First-principles data

clean Ru(0001) surface, reaction Ru(EtCp)2 → C14H17Ru* + H* (by C-H scission; Ru(EtCp)2 = bis(ethylcyclopentadienyl)ruthenium) at a full inhibitor layer of hexamethyldisilazane (bound by SiMe3(NHSiMe3) → Si2C6H18N* + ½ H2; 1.9 per nm²), 1.57 nm² periodic slab, gas held at 10 Pa / transition-state theory on optB88-vdW//r²SCAN+rVV10 (remark: not checked against measurements; with estimated vibrations) / activation energy of the reaction from the adsorbed state, from the local Arrhenius slope at 250 °C: 0.97 eV / log10 of the forward rate constant from the adsorbed state (s⁻¹) at 250 °C: 3.5 / log10 of the reverse rate constant in s⁻¹ at 250 °C: 10.0 / log10 γ (γ = reaction probability per collision) at 250 °C: -7.0
clean W(110) surface, reaction Ta(NtBu)(NMe2)3 → C10H26N4Ta* + H* (by C-H scission; Ta(NtBu)(NMe2)3 = (tert-butylimido)tris(dimethylamido)tantalum), 1.13 nm² periodic slab, gas held at 10 Pa / transition-state theory on optB88-vdW//r²SCAN+rVV10 (remark: r2SCAN+rVV10 missed its lab check on sticking probabilities; with estimated vibrations) / activation energy of the reaction from the adsorbed state, from the local Arrhenius slope at 250 °C: 0.57 eV / log10 of the forward rate constant from the adsorbed state (s⁻¹) at 250 °C: 7.9 / log10 of the reverse rate constant in s⁻¹ at 250 °C: -2.6 / log10 γ (γ = reaction probability per collision) at 250 °C: 0.0
a-Al$_2$O$_3$ with an OH site density of 7.2 sites/nm², reaction O-H* + MoCl5 → O-MoCl4* + HCl at a full inhibitor layer of 1,2,4-triazole (bound by triazole + OH* → C2H2N3* + H2O; 2.7 per nm²), 1.11 nm² periodic slab, gas held at 10 Pa / transition-state theory on HSE06-D3(BJ)//r²SCAN+rVV10 (remark: not checked against measurements; one patch of a glass that a learned potential made; the slab has a lower form; with estimated vibrations) / activation energy of the reaction from the adsorbed state, from the local Arrhenius slope at 400 °C: 1.25 eV / log10 of the forward rate constant from the adsorbed state (s⁻¹) at 400 °C: 3.8 / log10 of the reverse rate constant in s⁻¹ at 400 °C: 7.2 / log10 γ (γ = reaction probability per collision) at 400 °C: -0.9
amorphous Si$_3$N$_4$ surface with 4.3 NH$_2$ nm⁻² and 4.3 NH nm⁻², reaction N-H* + HfCp(NMe2)3 → N-Hf(C5H5)(NMe2)2* + HNMe2 (HfCp(NMe2)3 = (cyclopentadienyl)tris(dimethylamido)hafnium) at a full inhibitor layer of benzenethiol (bound by PhSH + NH2* → C6H5S* + NH3; 3.4 per nm²), less one molecule per cell,, 1.16 nm² periodic slab, gas held at 10 Pa / transition-state theory on HSE06-D3(BJ)//r²SCAN+rVV10 (remark: not checked against measurements; its edge-sharing tetrahedra may be unusually reactive; one patch of a glass that a learned potential made; the slab has a lower form; with estimated vibrations) / activation energy of the reaction from the adsorbed state, from the local Arrhenius slope at 250 °C: 1.72 eV / log10 of the forward rate constant from the adsorbed state (s⁻¹) at 250 °C: -6.7 / log10 of the reverse rate constant in s⁻¹ at 250 °C: 11.8 / log10 γ (γ = reaction probability per collision) at 250 °C: -18.1
a-SiO$_2$ with an OH site density of 4.1 sites/nm², reaction O-H* + MoCl5 → O-MoCl4* + HCl at a full inhibitor layer of dichlorodimethylsilane (bound by SiMe2Cl2 + H* → SiC2H6Cl* + HCl; 2.8 per nm²), less one molecule per cell,, 1.45 nm² periodic slab, gas held at 10 Pa / transition-state theory on r²SCAN+rVV10 (remark: not checked against measurements; one patch of a glass that a learned potential made; the slab has a lower form; with estimated vibrations) / activation energy of the reaction from the adsorbed state, from the local Arrhenius slope at 400 °C: 0.78 eV / log10(A / s⁻¹) for the reaction from the adsorbed state at 400 °C: 11.6 / log10 of the forward rate constant from the adsorbed state (s⁻¹) at 400 °C: 5.8 / log10 of the reverse rate constant in s⁻¹ at 400 °C: 6.4 / E$_A$ (Arrhenius) for volatile product desorption at 400 °C: 0.20 eV / log10 of the prefactor of desorption of the gaseous product in s⁻¹ at 400 °C: 14.3
clean TiN(100) surface, reaction Ru(chd)(CO)3 → Ru(chd)(CO)2* + CO* (Ru(chd)(CO)3 = tricarbonyl(1,3-cyclohexadiene)ruthenium) at a full inhibitor layer of acetylacetone (enol) (bound by Hacac → C5H7O2* + ½ H2; 3.4 per nm²), 1.78 nm² periodic slab, gas held at 10 Pa / transition-state theory on optB88-vdW//r²SCAN+rVV10 (remark: not checked against measurements; from a constrained structure, not a true saddle; its electronic state is in doubt; with estimated vibrations) / activation energy of the reaction from the adsorbed state, from the local Arrhenius slope at 250 °C: 3.28 eV / log10 of the forward rate constant from the adsorbed state (s⁻¹) at 250 °C: -20.3
a-MoO$_3$ with 4.1 OH/nm² (Mo native oxide model), reaction O-H* + MoO2(acac)2 → O-MoO2(acac)* + Hacac (MoO2(acac)2 = bis(acetylacetonato)dioxomolybdenum), 1.46 nm² periodic slab, gas held at 10 Pa / transition-state theory on r²SCAN+rVV10 (remark: this method missed its lab check on sticking probabilities; from a constrained structure, not a true saddle; one patch of a glass that a learned potential made; with estimated vibrations) / activation energy of the reaction from the adsorbed state, from the local Arrhenius slope at 250 °C: 1.91 eV / log10(A / s⁻¹) for the reaction from the adsorbed state at 250 °C: 11.1 / log10 of the forward rate constant from the adsorbed state (s⁻¹) at 250 °C: -7.3 / log10 of the reverse rate constant in s⁻¹ at 250 °C: -0.7 / log10 γ (γ = reaction probability per collision) at 250 °C: -10.4
clean Mo(110) surface, reaction MoCl5 → MoCl4* + Cl* at a full inhibitor layer of methanethiol (bound by MeSH → CH3S* + ½ H2; 7.8 per nm²), less one molecule per cell,, 1.54 nm² periodic slab, gas held at 10 Pa / transition-state theory on optB88-vdW//r²SCAN+rVV10 (remark: not checked against measurements; each molecule is taken to wait as the bound ion; from a constrained structure, not a true saddle; the adsorbed precursor is ionized, so this holds only at about one per cell; the inhibitors move aside, over an unknown barrier; with estimated vibrations) / activation energy of the reaction from the adsorbed state, from the local Arrhenius slope at 400 °C: 1.27 eV / log10 of the forward rate constant from the adsorbed state (s⁻¹) at 400 °C: 2.5 / log10 of the forward rate per site in s⁻¹ at 400 °C, ignoring the reverse reaction: 2.5